First-principles data

According to r2SCAN+rVV10, F6Ge2Sr(201) (space group C2/m, no. 12) (F termination above GeF2) has an out-of-plane displacement of outer fluorine atoms (positive away from the slab centre) of -0.12 Å.

At the r2SCAN level, GeO16Sn7(010) (space group Immm, no. 71) (4 O termination above Sn7GeO8) shows an out-of-plane displacement of outer oxygen atoms (positive away from the slab centre) of 0.04 Å.

According to r2SCAN, L10 AuCu(100) (half a plane of Cu termination above Au) has an out-of-plane displacement of outer copper atoms (positive away from the slab centre) of -0.40 Å.

At the r2SCAN level, a (310)-oriented surface of barium platinum silicide (BaPt4Si4) (space group I4/m, no. 87) (Si termination above Pt) shows an out-of-plane displacement of outer silicon atoms (positive away from the slab centre) of -0.18 Å.

According to r2SCAN, a (0001)-oriented surface of titanium oxide (Ti3O) (space group P-31c, no. 163) (half a plane of O termination above 3 Ti) has an out-of-plane displacement of outer oxygen atoms (positive away from the slab centre) of -0.27 Å.

At the r2SCAN level, the (0001) surface of La2OSeF2 (space group R-3m) (ending in F over F and La) shows an out-of-plane displacement of outer fluorine atoms (positive away from the slab centre) of -0.07 Å.

According to r2SCAN, defect chalcopyrite zinc aluminum selenide(110) (half a plane of AlSe2 termination above ZnAlSe2) has an out-of-plane displacement of outer selenium atoms (positive away from the slab centre) of -0.01 Å and an out-of-plane displacement of outer aluminum atoms (positive away from the slab centre) of -0.46 Å.

At the r2SCAN+U level, the (01-1) surface of SrNi2(PO4)2 (space group P-1) (ending in O over O and O) shows an out-of-plane displacement of outer oxygen atoms (positive away from the slab centre) of -0.10 Å.

According to r2SCAN+rVV10, a (110)-oriented surface of digallium pentatelluride (Ga2Te5) (space group I4/m, no. 87) (half a plane of Te termination above Te and Te) has an out-of-plane displacement of outer tellurium atoms (positive away from the slab centre) of -0.59 Å.

According to r2SCAN+rVV10, a (10-17)-oriented surface of calcium magnesium selenide (Ca4MgSe5) (space group R-3m, no. 166) (half a plane of Se termination above Ca, Se, Ca, Se and Mg) has an out-of-plane displacement of outer selenium atoms (positive away from the slab centre) of 0.25 Å.

According to r2SCAN, a (130)-oriented surface of cobalt gallium germanide (Co3Ga2Ge) (space group Cmmm, no. 65) (half a plane of Ga2Ge termination above 3 Co) has an out-of-plane displacement of outer gallium atoms (positive away from the slab centre) of -0.20 Å and an out-of-plane displacement of outer germanium atoms (positive away from the slab centre) of -0.24 Å.

At the r2SCAN level, tetragonal lanthanum oxide fluoride(101) (space group P4/nmm, no. 129) (OF termination above La) shows an out-of-plane displacement of outer oxygen atoms (positive away from the slab centre) of -0.09 Å and an out-of-plane displacement of outer fluorine atoms (positive away from the slab centre) of -0.09 Å.

At the r2SCAN level, a (100)-oriented surface of calcium metaniobate (CaNb2O6) (space group Pbcn, no. 60) (O termination above Nb) shows an out-of-plane displacement of outer oxygen atoms (positive away from the slab centre) of -0.08 Å.

According to r2SCAN, intermetallic HfNiZn5(112) (space group P4/mmm, no. 123) (2 Zn termination above HfNiZn) has an out-of-plane displacement of outer zinc atoms (positive away from the slab centre) of 0.05 Å.

According to r2SCAN+rVV10, orthorhombic antiperovskite OSiSr3(100) (2 Sr termination above Si) has an out-of-plane displacement of outer strontium atoms (positive away from the slab centre) of -0.28 Å.

According to r2SCAN, the (001) surface of alpha-Zn2V2O7 (space group C2/c) (ending in Zn over O) has an out-of-plane displacement of outer zinc atoms (positive away from the slab centre) of -0.77 Å.

According to r2SCAN, a (512)-oriented surface of calcium hafnium zirconium nitride (Ca3HfZr2N6) (space group C2/m, no. 12) (CaZrN2 (out of Ca3HfZr2N6) termination above Ca2HfZrN4 (out of Ca3HfZr2N6) and Ca3HfZr2N6) has an out-of-plane displacement of outer nitrogen atoms (positive away from the slab centre) of -0.20 Å, an out-of-plane displacement of outer zirconium atoms (positive away from the slab centre) of -0.31 Å and an out-of-plane displacement of outer calcium atoms (positive away from the slab centre) of -0.03 Å.

At the r2SCAN level, Bi2Ca2O2S3(001) (space group C2/m, no. 12) (half a plane of S termination above Bi) shows an out-of-plane displacement of outer sulfur atoms (positive away from the slab centre) of -0.23 Å.

At the r2SCAN level, BaS2SeTi(130) (space group C2221, no. 20) (Se (out of SeS) termination above S (out of SeS) and Ba2Ti2S2) shows an out-of-plane displacement of outer selenium atoms (positive away from the slab centre) of 0.02 Å.

According to r2SCAN, a (10-10)-oriented surface of zirconium iron antimonide (Zr6FeSb2) (space group P-62m, no. 189) (Zr termination above Sb) has an out-of-plane displacement of outer zirconium atoms (positive away from the slab centre) of -0.35 Å.

At the r2SCAN level, delafossite copper indium oxide(01-15) (half a plane of Cu termination above InO2) shows an out-of-plane displacement of outer copper atoms (positive away from the slab centre) of -0.94 Å.

At the r2SCAN level, wurtzite boron monophosphide(10-10) (BP termination above BP) shows an out-of-plane displacement of outer boron atoms (positive away from the slab centre) of -0.33 Å and an out-of-plane displacement of outer phosphorus atoms (positive away from the slab centre) of 0.01 Å.

According to r2SCAN+rVV10, InSbSe2(10-11) (space group R-3m, no. 166) (half a plane of In termination above Se) has an out-of-plane displacement of outer indium atoms (positive away from the slab centre) of -0.04 Å.

At the r2SCAN level, intermetallic Rb4Au7Sn2(01-12) (space group R-3m, no. 166) (Au termination above 2 Rb) shows an out-of-plane displacement of outer gold atoms (positive away from the slab centre) of -0.08 Å.

At the r2SCAN level, the (102) surface of SmCu2Sn2 (space group P4/nmm) (ending in Cu over Sm) shows an out-of-plane displacement of outer copper atoms (positive away from the slab centre) of -0.68 Å.

At the r2SCAN+rVV10 level, a (11-20)-oriented surface of barium monoxide (BaO) (space group P63/mmc, no. 194) (BaO termination above BaO) shows an out-of-plane displacement of outer barium atoms (positive away from the slab centre) of -0.01 Å and an out-of-plane displacement of outer oxygen atoms (positive away from the slab centre) of -0.24 Å.

According to r2SCAN, beta-zirconium monosilicide(111) (Si termination above Zr) has an out-of-plane displacement of outer silicon atoms (positive away from the slab centre) of 0.07 Å.

At the r2SCAN level, the (010) surface of Sb6O7(SO4)2 (space group Ccc2) (ending in O over Sb) shows an out-of-plane displacement of outer oxygen atoms (positive away from the slab centre) of 0.17 Å.

At the r2SCAN level, rock salt calcia(210) (CaO termination above CaO) shows an out-of-plane displacement of outer calcium atoms (positive away from the slab centre) of -0.07 Å and an out-of-plane displacement of outer oxygen atoms (positive away from the slab centre) of -0.10 Å.

According to r2SCAN, intermetallic La4ZnGa3(001) (space group I4/mmm, no. 139) (half a plane of ZnGa termination above 2 La) has an out-of-plane displacement of outer zinc atoms (positive away from the slab centre) of -0.24 Å and an out-of-plane displacement of outer gallium atoms (positive away from the slab centre) of -0.38 Å.

According to r2SCAN+rVV10, a (100)-oriented surface of barium antimonide (Ba5Sb4) (space group Cmce, no. 64) (Sb termination above 2 Ba) has an out-of-plane displacement of outer antimony atoms (positive away from the slab centre) of -0.12 Å.

At the r2SCAN level, the (0001) surface of Ti6Sn2O (space group P-3m1) (ending in half a plane of O over Sn) shows an out-of-plane displacement of outer oxygen atoms (positive away from the slab centre) of -0.33 Å.